Compound, System, Theory, Remark, Result
NH2 adsorbed on bare IrO2(110), "coverage 0.83 per nm², intact", vdW-DF2, the thin slab distorts, minimum N-Ir distance between adsorbate N and surface Ir 1.95 Å
N₂ on CO-precovered Ir(111) (7.8 CO/nm²), cell cross-section 1.03 nm^2, rev-vdW-DF2, -, nearest surface Ir distance from adsorbate N 1.95 Å; N-N bond length of the adsorbed species 1.12 Å